Computed values

## Fe$_2$Pd$_9$V (#123)
r²SCAN results
net moment: 0.88 μB per atom

## CdGdKTe$_3$ (#63)
r2SCAN+rVV10 results
net moment: 0.00 μB per atom

## AgBa$_2$In$_3$ (#8)
r²SCAN results
net moment: 0.06 μB per atom

## Br$_6$LiMoNa (#163)
r2SCAN+U+rVV10 results
net moment: 0.22 μB per atom